Calculated properties

[HSEsol] rhombohedral Pt2RbS3 (space group R-3m): calculated Eg = 2.21 eV
[HSE06] rhombohedral B24As3P (space group R3m): calculated Eg = 3.35 eV
[r²SCAN] BaNiAlSi2 (space group P-3m1): calculated Eg = 0.00 eV
[HSE06] monoclinic AgLi2F6 (space group P21/c): calculated Eg = 2.22 eV
[HSE06] rhombohedral Sr3As2O8 (space group R-3m): calculated Eg = 6.23 eV
[HSE06] monoclinic VCu4O4 (space group P21/m): calculated Eg = 2.12 eV
[r²SCAN] orthorhombic Pd11NiLa3Ca (space group Fmm2): calculated Eg = 0.00 eV
[r2SCAN+rVV10] Y2Mn2Te5 (space group P-3) (remark: without spin-orbit coupling): calculated Eg = 0.06 eV
[r2SCAN+rVV10] tetragonal In2CuNaTe4 (space group I-4): calculated Eg = 0.76 eV
[r2SCAN+U] PdF2-type CoF2: calculated Eg = 3.95 eV
[HSE06] KLaRe2O6 (space group Cmmm): calculated Eg = 2.35 eV
[r2SCANh] monoclinic Ni3Ca6NaO12 (space group C2): calculated Eg = 1.82 eV